{"formula": "MgLa2Sn8", "sg": "#65", "case": "Sb_Sn center (site 2 of 3), substituted fraction x = 1/24", "xc": "r2SCAN", "density of states within about 0.4 eV of the Fermi energy [states/eV per atom]": 0.519}
{"formula": "Cu3Au5In", "sg": "#8", "xc": "PET-MAD-S 1.6 (machine-learned potential)", "Hill shear modulus [GPa]": 22.60, "Young's modulus (Voigt–Reuss–Hill average) [GPa]": 63.62, "maximum phonon frequency at Γ (simulation cell) [cm⁻¹]": 161.8, "Poisson's ratio (Hill)": 0.408, "polycrystalline longitudinal elastic wave velocity vl [km s⁻¹]": 3.133, "aggregate shear-wave velocity VS [km s⁻¹]": 1.236}
{"formula": "K2AuAsS4", "sg": "P21/m", "xc": "HSE06", "theoretical largest energy gap near the Fermi level [eV]": 1.921, "theoretical HOMO-LUMO gap [eV]": 1.921}
{"formula": "Zr3Ti2Ag (110)", "sg": "#123", "case": "10.8 Å thick film", "xc": "r2SCAN", "E_surf [J/m^2]": 1.66}
{"formula": "La2Pd4P3", "sg": "#119", "xc": "MACE-MPA-0 (machine-learned potential)", "Hill shear modulus [GPa]": 36.71, "Young's modulus (Voigt–Reuss–Hill average) [GPa]": 99.11, "C11 [GPa]": 164.3, "C12 [GPa]": 81.15, "C13 [GPa]": 79.75, "C33 [GPa]": 181.1}
{"formula": "WMo2ReSe8", "sg": "Pm", "xc": "r²SCAN+D3(BJ)-ATM", "average volume per atom [Å3/atom]": 20.8}
{"formula": "SrCuGe", "sg": "P-6m2", "case": "(11-20) surface, 12.5 Å film", "xc": "HSE06", "remark": "doubtful", "density of states within about 0.2 eV of the Fermi energy [states/eV per atom]": 0.382}
{"formula": "BaCuAs", "sg": "I41md", "case": "(110) surface, 4.7 Å film", "xc": "HSE06", "theoretical band-gap energy [eV]": 0.69}
{"formula": "LiBaSb", "sg": "#194", "case": "V_Ba^{×} center, 24-atom host supercell", "xc": "HISS", "remark": "doubtful: the cells may be in different spin or electronic states, so their differences needn't come from the stated change", "theoretical largest energy gap near the Fermi level [eV]": 1.258}
{"formula": "Zn2MnNbO6", "sg": "#1", "xc": "r²SCAN+rVV10", "average volume per atom [Å3/atom]": 10.6}
{"formula": "In5Al2As7", "sg": "#119", "case": "In_Al^{×} center, 28-atom host supercell", "xc": "MGGAC", "theoretical largest energy gap near the Fermi level [eV]": 1.526, "theoretical HOMO-LUMO gap [eV]": 1.526}
{"formula": "NbW3S3Se5", "sg": "#8", "xc": "HSE06+D3(BJ)", "density of states within about 0.4 eV of the Fermi energy [states/eV per atom]": 0.223}